Compound  Space group  Theory  Result
NbS<sub>6</sub>W<sub>2</sub>  No. 8  BEEF-vdW  mean density of states in a window of roughly ±0.2 eV centred on E<sub>F</sub> 0.333 states/eV per atom
FeMnPdPt  No. 119  PBEsol  mean density of states in a window of roughly ±0.2 eV centred on E<sub>F</sub> 0.692 states/eV per atom; average Fermi velocity 3.017 10⁵ m/s; spin polarisation of the electronic states near the Fermi level 41.50 %; largest local magnetic moment (spin contribution) 3.469 Bohr magnetons